{"compound": "free-standing (100) slab of tetragonal (P42/nmc) Hf0.5Zr0.5O2 with 8 cation layers", "system": "indexed on a 3.6 × 3.6 × 5.2 Å cell, Hf and Zr in alternate planes, 2×1 cell, bare", "method": "r2SCAN+rVV10", "remark": "this method missed its lab check; it may have no barrier to the lower form; only metastable", "relative change in interlayer spacing from the bulk value for cation layers 7 and 8 (layer 1 at the face with the higher vacuum level) [%]": -15.1}
{"compound": "unsupported (001) nanosheet comprising 8 cationic layers of orthorhombic Pca21-ZrO2", "system": "polar axis c, with 1 × (OH⁻ added on the positive face and H⁺ added on the negative face) per 27 Å² cell", "method": "r2SCAN+rVV10", "remark": "not checked against measurements", "cation interlayer relaxation Δd_7,8 vs. bulk (counted from the P+ surface) [%]": -1.3}
{"compound": "a free-standing (101) film of 8 cation layers cut from polar orthorhombic (Pca21) HfO2", "system": "polar axis c, with 1 × (O replaced by 2 Cl) on each face per 36 Å² cell, faces named by its polarization as cut", "method": "r2SCAN+rVV10", "remark": "not checked against measurements; the film left that phase as it relaxed, and what it became depends on the search", "cation interlayer relaxation Δd_7,8 vs. bulk (counted from the P+ surface) [%]": -16.7}